1. ordered Sn₀.₅Si₀.₅O₂ in P2, under 3 GPa pressure: DFT-PBEsol longest distance from Sn to its first shell of neighbours 2.245 Å, change in volume -7.686 %